First-principles data

Y₃In₂Al₃N₈ [Cm] was studied in PBEsol, where its heat of formation equals -0.96 eV per atom.
Within PBEsol, the (110) half-Heusler ZrCoBi surface (6.5 Å thick layer) is found to have a nearest-neighbor distance averaged over all atoms of 2.572 angstrom, a slab thickness d between the centres of the outermost atoms of 4.782 angstrom and a shortest interatomic distance d_min of 2.443 angstrom.
Within PBE, Fe₃HgC [Pm3̄m] is found to have a total magnetic moment per atom of 1.28 μB per atom.
Within LDA, InS [P6₃/mmc] is found to have an electron effective mass m* of 0.12 mₑ. When InS (orthorhombic, Pnnm) is measured, the electron mass is 0.4 m_e.
Within PBEsol, the (112̄0) MoAs surface [P6₃/mmc] (6.6 Å thick layer) is found to have a nearest-neighbor distance averaged over all atoms of 2.468 angstrom, a slab thickness d between the centres of the outermost atoms of 5.634 angstrom and a shortest interatomic distance d_min of 2.413 angstrom.
the (010) BAlN₂ surface [Pmn2₁] (20.2 Å thick layer) was studied in LDA (remark: doubtful: it includes the strain energy of another functional's geometry), where its surface energy σ equals 6.14 J m⁻².
Within LAK, a neutral missing C atom in antiperovskite Sc₃AlC (supercell of 40 atoms) is found to have an electronic DOS in a window of about ±0.4 eV centered on the Fermi energy of 0.259 states/eV per atom.
Within r2SCAN+D3(BJ), a Bi dopant on a Te site in TlGaSeTe [R3m] (1-in-7 replacement) is found to have a lattice constant a of 4.130 angstrom, a c-axis length of 24.58 angstrom, an average distance from the dopant site to its 3 nearest neighbors of 2.700 angstrom and a volume change per atom of -0.019 %.
Within PBEsol, the (100) surface of Fe2SeTe [Pmmn] (3.9 Å film) is found to have a spin polarization P close to the Fermi level of -30.39 % and a largest single-site spin moment (m_max) of 1.208 Bohr magnetons.
Within MACE-MPA-0+D3(BJ) (machine-learned potential), Ga₃Al₂As₅ [R3m] is found to have a heat of formation of -0.36 eV per atom.
Within PW91, the (111) Cu3Au-type NbIr₃ surface (6.8 Å thick layer) is found to have an electronic DOS in a window of about ±0.2 eV centered on the Fermi energy of 0.839 states/eV per atom.
Se₂S [C2] was studied in LDA, where its average volume per atom equals 22.0 Å³ per atom.